Computed values

According to r2SCAN+U, Ba3Ni2O6 (I4/mmm, No. 139) has a shear modulus of 47.0 GPa, a Young modulus of 122 GPa, a Poisson ratio (ν) of 0.29, a crystal density of 6.22 g cm⁻³, a bulk modulus of 97.2 GPa and an A^U of 0.15.

At the r2SCAN+rVV10 level, potassium diselenide (P-62m, No. 189) shows a shear modulus of 9.8 GPa, a Young modulus of 25.1 GPa, a Poisson ratio (ν) of 0.28, a crystal density of 2.90 g cm⁻³, a bulk modulus of 19.0 GPa and an A^U of 0.16.